r2SCAN+rVV10 shifted to the HSE06 gap run on C3H5CuN4S (space group P21/c) finished: refractive index extrapolated to infinite wavelength = 1.88, high-frequency dielectric constant ε∞ = 3.54, n at 589 nm = 1.94, Δn (long-wavelength limit) = 0.207, birefringence at a wavelength of 589 nm = 0.236, Abbe no. = 20
r2SCAN+rVV10 run on barium indium phosphide Ba2In5P5 (space group Pnma) finished: me* (DOS) = 0.60 m₀, conduction-band effective DOS at 300 K = 1.2e+19 cm^-3, ΔE to next CB = 0.00 eV, hole mass = 0.79 m₀, density of states effective mass of holes = 0.97 m₀, effective DOS Nv (T = 300 K) = 2.4e+19 cm^-3